## Hf0.5Zr0.5O2 in the polar orthorhombic Pca2_1 structure with Gd replacing 6.25% and Si replacing 3.12% of the cations, charge-balanced by vacancies on 1.56% of the O sites, stress-free, one quasi-random Zr15Hf14Gd2SiO63 cell
DFT (r2SCAN) results
remark: not checked against measurements
lattice parameter a: 5.278 Å
b: 5.075 Å
unit-cell dimension along the c axis: 5.104 Å